- Ba$_{2}$GeAs$_{2}$ (space group P2$_{1}$/c): HSE06 calculated least direct gap 1.17 eV
- MoB (space group I41/amd): r2SCAN phonon-limited resistivity at 300 K along the best direction in r2SCAN 12.17 μΩ cm, ratio of the highest to the lowest resistivity by direction in r2SCAN 1.36, phonon-limited resistivity at 77 K by Ziman's formula in r2SCAN 1.05 μΩ cm, rise of the phonon-limited resistivity with temperature at 300 K in r2SCAN 0.431 % per K, Drude lifetime of the electrons at 300 K in r2SCAN 11.8 fs, plasma energy in r2SCAN 5.57 eV
- Mg$_{2}$SCl$_{2}$ (space group P$\bar{3}$m1): Boltzmann equation in r²SCAN+rVV10 share of the lattice thermal conductivity that is tunnelling between modes at 300 K by the Boltzmann equation in r2SCAN 3.41 %, mean width of the phonons, as a share of their frequency, at 300 K by the Boltzmann equation in r2SCAN 2.11 %
- Ca$_{7}$Pb$_{3}$N$_{2}$ (space group Cmmm): r2SCAN bulk modulus 49 GPa
- half-Heusler ScNiSb: AMSET without the carriers' screening of phonons (r²SCAN's bands fitted to HSE06's, with spin-orbit coupling) share of polar phonons in the pure crystal's scattering of holes at 600 K 94 %, ratio of the best axis's peak power factor with holes at 600 K by AMSET to the worst axis's at that doping 1.0, peak power factor with holes at 600 K by AMSET along the best axis 59.0 μW/(cm K²), conductivity with 10¹⁹ holes per cm³ at 600 K by AMSET 204 S/cm, mobility with 10¹⁹ holes per cm³ at 600 K by AMSET 115 cm²/(V s)
- zinc blende cadmium sulphide: r²SCANh calculated least direct gap 2.13 eV, calculated band gap with spin-orbit coupling 2.11 eV, density 4.74 g/cm³, energy above competing phases -431 meV/atom [measured: band gap 2.4 eV (zincblende, 300 K, direct), band gap 2.42 eV (sphalerite, 298 K), density 4.82 g/cm³ (cubic)]
- ScMg$_{3}$Pt$_{4}$ (space group Pmma), (001)-oriented surface: r2SCAN surface energy 1.28 J/m2
- CdBi$_{2}$ (space group Pnnm): r²SCAN+rVV10 volume 30.5 Å³/atom
- CaMnSnO$_{4}$ (space group Pnma), (013)-oriented surface: r²SCAN+U ionization potential 4.25 eV
- GeAs$_{4}$O$_{12}$ (space group Pbcn), (101)-oriented surface: r2SCAN surface energy 0.57 J/m2
- LuBiTe$_{3}$ (space group R3m), start: HSE06: GW (G0W0@HSE06) calculated band gap 1.27 eV
- Mn$_{2}$CoB$_{2}$ (space group Cmmm): r²SCAN+DMFT at 600 K with a fixed double counting daylight transmittance of a metal's 10 nm film by DMFT 21 %, paramagnet's gap in DMFT's optics 0.0 eV, weight of the conductivity under 0.5 eV by DMFT, as a share of the bands' 75 %, absorption coefficient at 5000 nm by DMFT 33.1 per μm, reflectance at 5000 nm by DMFT 87 %, solar absorptance of a flat surface by DMFT 39.2 %
- HgCd$_{2}$Se$_{2}$S (space group Cmc2$_{1}$): derived from AMSET without the carriers' screening of phonons (r²SCAN's bands fitted to HSE06's, with spin-orbit coupling), and from the phonons' Boltzmann equation (r²SCAN+rVV10) peak figure of merit with holes at 600 K for the lattice scaled from 300 K 0.6
- ThSn$_{2}$ (space group Cmcm), (010)-oriented surface: r²SCAN+rVV10 surface energy 1.26 J/m2
- Ti$_{4}$As$_{3}$ (space group I$\bar{4}$3d): r²SCAN+rVV10 magnetic moment 0.00 μB/atom
- Li$_{4}$MgGa (space group P6/mmm): phonons alone in r²SCAN, at 300 K mean free path of electrons at 300 K in r2SCAN 8.6 nm